Computed values

- reaction Rh(MeCp)(chd)* → Rh(cyclo[CH2CHCHCHCHCH])(MeCp)* + H* on Rh(111) precovered with 1.3 (MeCp) per nm², 1.57 nm² cell, chd: 1,3-cyclohexadiene: rev-vdW-DF2 C-H bond length in the transition state (breaking bond) 1.49 Å, imaginary frequency of the transition state (magnitude, rigid slab) 861 cm⁻¹, net Bader charge of the adsorbate at the transition state 0.02 e, ZPE(TS) − ZPE(reactant state) -0.15 eV
- cobalt monosilicide (space group P213), point defect P_i, most stable site, P takes a site of Si and pushes that atom out, P next to 6 Co and 2 Si, one Si atom moved from its own site to a site of Co, host Co displaced off the lattice sites: DFT (r2SCAN) (remark: rough, from a coarse k-mesh) relaxation volume ΔV_rel 19.8 Å3